Simulation summary

compound, space group, method, result
Mo(110)/CoF2(100) interface, -, r2SCAN+rVV10, minimum atom–atom distance between film and substrate 2.10 Å; dipole-induced potential shift at the interface -1.04 eV
Ba2Zn3As2O2, #139, r²SCAN, atomic volume 19.2 Å^3/atom